crystal & space group & functional & remark & energy of mixing from SrN and SrP in the C2/m structure [meV/atom] \\
\hline
NPSr$_{2}$ & Cm & r²SCAN & doubtful: the cell and its end members may not have kept one structure & 105.8 \\